Simulation summary

Crystal; Symmetry; System; Method; Result
MoCo; P4/mmm; (001) in-plane biaxial strain of +2%; hybrid DFT (HSE06); "mean density of states in a window of roughly ±0.2 eV centred on EF 0.415 states/eV per atom; Fermi velocity averaged over the Fermi surface 8.248 10⁵ m/s; E_strained − E_unstrained 18.30 meV per atom; average in-plane stress (tensile positive) 11.48 GPa"
VNb₄; R-3m; -; HSEsol+SOC; mean density of states in a window of roughly ±0.2 eV centred on EF 1.265 states/eV per atom
Ti₂Ta₅Nb; I4/mmm; -; LDA+SOC; mean density of states in a window of roughly ±0.2 eV centred on EF 1.605 states/eV per atom
TiMoZn4; F-43m; -; rMS-RPBEl; mean density of states in a window of roughly ±0.2 eV centred on EF 0.485 states/eV per atom
V₅Mo₂; I4/mmm; -; OFR2; mean density of states in a window of roughly ±0.2 eV centred on EF 1.248 states/eV per atom
NbPd₂Cu; P4/mmm; -; MGGAC; "mean density of states in a window of roughly ±0.2 eV centred on EF 1.775 states/eV per atom; Fermi velocity averaged over the Fermi surface 2.098 10⁵ m/s"
Mg₃PtAl₃Ge₂; P-62m; -; HISS; mean density of states in a window of roughly ±0.2 eV centred on EF 0.158 states/eV per atom
Hf₄CO₃; P4/mmm; in the Hf₄CN₃ lattice; mBEEF; mean density of states in a window of roughly ±0.2 eV centred on EF 0.381 states/eV per atom
Zr₂Ga; I4/mcm; -; DFT (LDA); mean density of states in a window of roughly ±0.2 eV centred on EF 0.916 states/eV per atom
Zr2V2CN; P2/m; -; SG4; mean density of states in a window of roughly ±0.2 eV centred on EF 0.650 states/eV per atom
LuCu₄In; F-43m; biaxially strained by +3.6% in the (001) plane, cell otherwise fixed; OFR2; "mean density of states in a window of roughly ±0.2 eV centred on EF 0.124 states/eV per atom; E_strained − E_unstrained 30.05 meV per atom; average in-plane stress (tensile positive) 8.495 GPa"
HfZr₂Zn₃; P4/mmm; -; WC; mean density of states in a window of roughly ±0.2 eV centred on EF 0.258 states/eV per atom
AlCu₃; Cmmm; in the NiCu₃ lattice; DFT-PBEsol; "mean density of states in a window of roughly ±0.2 eV centred on EF 0.286 states/eV per atom; Fermi velocity averaged over the Fermi surface 8.603 10⁵ m/s; directionally averaged bare plasma frequency 8.086 eV; bulk resistivity × MFP, directional mean 7.676 10⁻¹⁶ Ω m²"
Pt₂NiAl₃; R3m; biaxially strained by +1% in the (11-20) plane, cell otherwise fixed; mBEEF; mean density of states in a window of roughly ±0.2 eV centred on EF 0.465 states/eV per atom
Ca₂CuIn; P4/mmm; in the Ca₂AgIn lattice; DFT (r2SCAN); "mean density of states in a window of roughly ±0.2 eV centred on EF 0.659 states/eV per atom; directionally averaged bare plasma frequency 5.448 eV; unscreened plasma energy in the basal plane 5.885 eV; free-carrier plasma energy in the c direction 4.447 eV; bulk resistivity × MFP, directional mean 12.63 10⁻¹⁶ Ω m²; ρλ figure of merit for basal-plane transport 11.82 10⁻¹⁶ Ω m²"
Ti₃Te; Pm-3n; -; DFT-PBEsol; mean density of states in a window of roughly ±0.2 eV centred on EF 1.487 states/eV per atom
Cr₂InB; P6₃/mmc; -; hybrid DFT (HSE06); "mean density of states in a window of roughly ±0.2 eV centred on EF 0.404 states/eV per atom; degree of spin polarisation around EF 52.33 %; maximum local spin moment 2.502 μB"
HfZr₃Pt₂; P4mm; -; DFT-PBEsol; mean density of states in a window of roughly ±0.2 eV centred on EF 0.530 states/eV per atom
Ti₄Si₃Pt; Cmmm; in the Ti₄Si₃Ge lattice; DFT (r2SCAN); mean density of states in a window of roughly ±0.2 eV centred on EF 0.894 states/eV per atom
Pb₄SiGe₃; Pmm2; -; hybrid DFT (HSE06); mean density of states in a window of roughly ±0.2 eV centred on EF 0.335 states/eV per atom
LaSn₂; P-3m1; in the SrSn₂ lattice; LDA (VWN); "mean density of states in a window of roughly ±0.2 eV centred on EF 1.116 states/eV per atom; Fermi velocity averaged over the Fermi surface 4.072 10⁵ m/s"
Ag₃CoAl₄; P4/mmm; -; DFT-PBEsol; "mean density of states in a window of roughly ±0.2 eV centred on EF 0.374 states/eV per atom; degree of spin polarisation around EF -12.87 %; maximum local spin moment 0.547 μB"
Pt₅Cd; P4/mmm; -; hybrid DFT (HSE06); mean density of states in a window of roughly ±0.2 eV centred on EF 0.770 states/eV per atom
Ti₂ZnSn; I-4m2; -; optPBE-vdW; "mean density of states in a window of roughly ±0.2 eV centred on EF 0.780 states/eV per atom; Fermi velocity averaged over the Fermi surface 1.903 10⁵ m/s"